{"compound": "Mn2GeSe4", "space_group": "#121", "system": "-0.8% [001] uniaxial strain", "method": "r2SCAN meta-GGA", "remark": "doubtful: it relaxed to a cell whose proportions differ from the given one's by over 8%", "net magnetic moment μ [μB per atom]": 0.0}
{"compound": "Fe5Ge2", "space_group": "#72", "system": "-2% isotropic strain within the (001) plane", "method": "HSE06 hybrid DFT", "net magnetic moment μ [μB per atom]": 1.9}
{"compound": "Fe3GaGe2", "space_group": "P6/mmm", "method": "rMS-RPBEl", "net magnetic moment μ [μB per atom]": 0.8}
{"compound": "C8H20AsLiO4", "space_group": "C2/c", "system": "at 12 GPa", "method": "HSE06+D3(BJ)", "net magnetic moment μ [μB per atom]": 0.1}
{"compound": "V4O5", "space_group": "#87", "system": "lattice parameters set to Ti4O5 values", "method": "r2SCAN meta-GGA", "net magnetic moment μ [μB per atom]": 1.1}
{"compound": "Fe3DyB2", "space_group": "#191", "system": "strained +4.5% in shear between [11-20] and [0001]", "method": "DFT (PBEsol)", "remark": "doubtful: a reported test of magnetic order or of stability may not show what is said of it", "net magnetic moment μ [μB per atom]": 1.2}
{"compound": "Ni3CoBaO8", "space_group": "#166", "system": "lattice parameters set to CaCoNi3O8 values", "method": "HSE06 hybrid DFT", "net magnetic moment μ [μB per atom]": 0.1}
{"compound": "Ni4Pt4Ta", "space_group": "#139", "method": "TM", "net magnetic moment μ [μB per atom]": 0.2}